According to r2SCAN, the Be₄Sb₂Te₃ (100) surface (P-4m2) has a specific surface energy of 0.42 J/m^2.

At the r2SCAN level, the kesterite Ag₂ZnSiSe₄ (101) surface shows a specific surface energy of 0.33 J/m^2.

At the r2SCAN level, the (3-1-24) surface of SrW6O12 (R-3) shows a specific surface energy of 1.05 J/m^2.

According to r2SCAN, the MgNiIr₅CdB₂ (100) surface (Cmmm) has a specific surface energy of 2.18 J/m^2.

At the PBEsol level, the (100) surface of HfAuIn (F-43m) shows a specific surface energy of 1.85 J/m^2.

According to r2SCAN, the LiIrSi₂O₆ (11-1) surface (C2/c) has a specific surface energy of 1.50 J/m^2.

At the r2SCAN level, the V₃WRe₄OsAl (116) surface (I4/mmm) shows a specific surface energy of 3.54 J/m^2.

At the r2SCAN+rVV10 level, the (111) surface of LiMgMnIn12Ga2As16 (Fmm2) shows a specific surface energy of 0.72 J/m^2.

At the r2SCAN level, the NdOsSi₃ (100) surface (I4mm) shows a specific surface energy of 1.48 J/m^2.

According to r2SCAN, the YAgSn₂ (211) surface (P4/mmm) has a specific surface energy of 0.77 J/m^2.

According to r2SCAN, the (211) surface of NbNi6Si (Pm-3m) (no spin) has a specific surface energy of 2.39 J/m^2.

According to r2SCAN, the (101) surface of LiCaCd(BF4)F4 (I-4m2) has a specific surface energy of 0.56 J/m^2.

According to r2SCAN, the KAgMgSnO₄ (101) surface (P2₁/c) has a specific surface energy of 0.69 J/m^2.

At the r2SCAN level, the Ca₂BiVO₆ (010) surface (Cmc2₁) shows a specific surface energy of 0.61 J/m^2.

According to r2SCAN, the BeSiB₂ (110) surface (I4₁/amd) has a specific surface energy of 1.41 J/m^2.

According to r2SCAN+U, the (001) surface of LiSr2CuGa2Te2O12 (P-1) has a specific surface energy of 0.63 J/m^2.

According to r2SCAN+rVV10, the WMoSe₂S₂ (10-15) surface (P-6m2) (remark: may be polar) has a specific surface energy of 1.13 J/m^2.

At the RPBE level, the (001) surface of CsPt5Ga8 (P4/mbm) shows a specific surface energy of 0.14 J/m^2.

According to r2SCAN+U, the Li₄MoO₅ (010) surface (C2/c) has a specific surface energy of 0.74 J/m^2.

According to r2SCAN, the CsHf₂Te₃ (10-11) surface (P-6m2) has a specific surface energy of 0.37 J/m^2.

At the r2SCAN+rVV10 level, the (10-16) surface of Ag2Cu2Te3I2 (P-3m1) (remark: perhaps lowered by a distortion) shows a specific surface energy of 0.18 J/m^2.

According to r2SCAN, the stannite Cu₂HgSiTe₄ (001) surface (I-42m) has a specific surface energy of 0.32 J/m^2.

At the r2SCAN level, the Ni₃Al₂Si₃ (201) surface (P4/nmm) (no spin) shows a specific surface energy of 1.59 J/m^2.

At the r2SCAN level, the Mo₂P (100) surface (P2₁/m) shows a specific surface energy of 2.22 J/m^2.